{"formula": "Cd2V2O7", "sg": "C2/m", "xc": "HSE", "theoretical direct gap E_g^dir [eV]": 4.35, "theoretical density [g/cc]": 4.67, "decomposition energy (negative if stable) [meV atom⁻¹]": -43}
{"formula": "Nb5TiC6", "sg": "C2/m, no. 12", "case": "(131)-oriented surface", "xc": "r²SCAN", "surface energy per unit area [J m-2]": 1.63}
{"formula": "Ti4Sc2O9", "sg": "P-3c1, no. 165", "case": "(11-20)-oriented surface", "xc": "r²SCAN", "surface energy per unit area [J m-2]": 1.37}
{"formula": "C15 HfW2", "sg": "Fd-3m", "xc": "r²SCAN", "ΔH_f [eV per atom]": -0.17}
{"formula": "TaRu3Ca2Ba6O18", "sg": "P3m1, no. 156", "xc": "r²SCAN", "magnetic moment per atom [μB per atom]": 0.00}
{"formula": "V2Cu5O10", "sg": "P-1, no. 2", "xc": "r2SCAN+U+rVV10", "ΔH_f [eV per atom]": -1.41}
{"formula": "InCu5Y12", "sg": "Immm, no. 71", "xc": "GGA-PBEsol", "bulk modulus B [GPa]": 59}
{"formula": "MgCd3S4", "sg": "P-43m", "xc": "evGW0 from r2SCAN", "minimum vertical QP gap in eigenvalue-only self-consistent GW with fixed W (evGW0) [eV]": 3.27}
{"formula": "AgLa8Ba3F32", "sg": "P1, no. 1", "xc": "PBE0", "theoretical direct gap E_g^dir [eV]": 4.03, "theoretical density [g/cc]": 5.72, "decomposition energy (negative if stable) [meV atom⁻¹]": 41}
{"formula": "MoTi2C3", "sg": "Pnma, no. 62", "xc": "r²SCAN", "ΔH_f [eV per atom]": -0.68}
{"formula": "InNiEr", "sg": "P-62m, no. 189", "xc": "GGA-PBEsol", "remark": "4f moments left out", "magnetic moment per atom [μB per atom]": 0.00}
{"formula": "Cd2OS", "sg": "Pna2_1, no. 33", "xc": "DD-r2SCANH with spin-orbit coupling", "E_g^dir − E_g (DD-r2SCANH) [eV]": 0.00}
{"formula": "BiTeO4", "sg": "Cc, no. 9", "xc": "HSE", "theoretical bandgap energy [eV]": 3.87}
{"formula": "U2Pt2Cd", "sg": "P4/mbm", "xc": "r²SCAN", "modulus of rigidity [GPa]": 37, "Young's modulus [GPa]": 101}
{"formula": "Zn3Pd20P6", "sg": "Fm-3m, no. 225", "xc": "r²SCAN", "theoretical density [g/cc]": 9.74, "decomposition energy (negative if stable) [meV atom⁻¹]": 43, "atomization energy per atom [eV per atom]": 4.16, "electronic DOS g(E_F) [per eV per atom]": 0.35}
{"formula": "La3SbN2", "sg": "P-3m1", "xc": "r²SCAN", "magnetic moment per atom [μB per atom]": 0.00}
{"formula": "Ba2MgZr3O9", "sg": "P4/mmm", "xc": "r2SCAN+rVV10", "magnetic moment per atom [μB per atom]": 0.00}
{"formula": "Bi3InZr5", "sg": "P6_3/mcm, no. 193", "case": "(11-20)-oriented surface", "xc": "r²SCAN", "WF [eV]": 3.67}
{"formula": "Mg4ZnS5", "sg": "I-4", "xc": "G0W0 with spin-orbit coupling", "theoretical bandgap energy [eV]": 5.09}
{"formula": "Sn2Cu9Y", "sg": "P4/mbm, no. 127", "case": "(001)-oriented surface", "xc": "RPBE", "remark": "on the Cu side of (001), next to Cu", "RPBE activation energy for CO2 dissociation from the gas phase [eV]": 1.21, "DFT-RPBE transition state energy for dissociative chemisorption of CO2 [eV]": 1.21, "RPBE dissociative adsorption energy of CO2 (adjacent fragments) [eV]": 0.86}
{"formula": "HgNaGe", "sg": "P2_1/c, no. 14", "case": "(10-2)-oriented surface", "xc": "DFT-LDA", "surface energy per unit area [J m-2]": 0.53}
{"formula": "ordered Hf0.875Zr0.125O2", "sg": "P1, no. 1", "case": "(010)-oriented surface", "xc": "r²SCAN", "surface energy per unit area [J m-2]": 1.44}
{"formula": "half-Heusler BiPdSc", "sg": "F-43m, no. 216", "xc": "r2SCAN+rVV10", "theoretical density [g/cc]": 8.95, "decomposition energy (negative if stable) [meV atom⁻¹]": -137, "atomization energy per atom [eV per atom]": 4.65}
{"formula": "Mn15Sr8LiSb16", "sg": "Cm, no. 8", "xc": "HSE", "theoretical bandgap energy [eV]": 0.00}